First-principles data

Calculations on FeCoRhSbAs4 (No. 186) with r2SCAN+rVV10 yield a calculated VBM–CBM gap of 0.0 eV.
Calculations on Cs2CuNbS4 (Imm2) with hybrid DFT (HSE06) yield a calculated VBM–CBM gap of 2.9 eV.
With r2SCANh, we obtain for FeF3 (iron(III) fluoride) (No. 82) a calculated VBM–CBM gap of 2.4 eV.
Calculations on MgW3CN4 (No. 160) with DFT (r2SCAN) (remark: without spin-orbit coupling) yield a calculated VBM–CBM gap of 0.0 eV.
With hybrid DFT (HSE06), we obtain for K2CuTiO4 (No. 118) a calculated VBM–CBM gap of 3.7 eV.
With DFT (r2SCAN), we obtain for MgRu5 (Pm) a calculated VBM–CBM gap of 0.0 eV.
When As2Se3 (phase not stated) is measured, the optical gap is 1.78 eV (single crystal, 298 K, photon energy where absorption coefficient is 100 cm-1). Calculations on As2Se3 (C2/m) with hybrid DFT (HSE06) yield a calculated VBM–CBM gap of 1.1 eV.
With DFT (r2SCAN), we obtain for CaFeZnAs2 (P4/nmm) a calculated VBM–CBM gap of 0.0 eV.
Calculations on chalcopyrite magnesium germanium arsenide with hybrid DFT (HSE06) yield a calculated VBM–CBM gap of 1.5 eV.
Calculations on rock-salt CoO (Fm-3m) with hybrid DFT (HSE06) yield a calculated VBM–CBM gap of 3.6 eV.
With r2SCAN+rVV10, we obtain for Y2NbS5 (No. 2) a calculated VBM–CBM gap of 0.2 eV.
With r2SCAN+rVV10, we obtain for LiMgZnAlTe4 (No. 82) a calculated VBM–CBM gap of 2.7 eV.
With DFT (r2SCAN), we obtain for Nb3Pd4C3 (No. 11) a calculated VBM–CBM gap of 0.0 eV.
Calculations on La3O4 (No. 166) with DFT (r2SCAN) yield a calculated VBM–CBM gap of 0.4 eV.
Experiment gives NiMoO4 (C2/m) a band gap of 2.2 eV. With r2SCAN+U, we obtain for NiMoO4 (nickel molybdate) (No. 113) a calculated VBM–CBM gap of 1.8 eV.
Calculations on CrAu7Bi (P2/m) with DFT (r2SCAN) yield a calculated VBM–CBM gap of 0.0 eV.
Calculations on AsSe2 (P21) with DD-RSH-CAM with spin-orbit coupling yield a calculated VBM–CBM gap of 1.4 eV.
Calculations on CaGa5Si3 (No. 63) with DFT (r2SCAN) yield a calculated VBM–CBM gap of 0.0 eV.
With DFT (r2SCAN), we obtain for Mg2AlNbO6 (No. 146) a calculated VBM–CBM gap of 4.3 eV.
With HSE06+D3, we obtain for V2MoO7 (P21) a calculated VBM–CBM gap of 1.8 eV.
With r2SCAN+rVV10, we obtain for Sn3Se5 (No. 12) a calculated VBM–CBM gap of 0.3 eV.
With r2SCAN+rVV10, we obtain for Pb2Au4O8(O2) (P2/c) a calculated VBM–CBM gap of 0.6 eV.
With r2SCAN+rVV10, we obtain for IrMo3Te5 (No. 2) (NSP calculation) a calculated VBM–CBM gap of 0.2 eV.
Calculations on BaFe2O4 (Cmc21) with hybrid DFT (HSE06) yield a calculated VBM–CBM gap of 4.7 eV.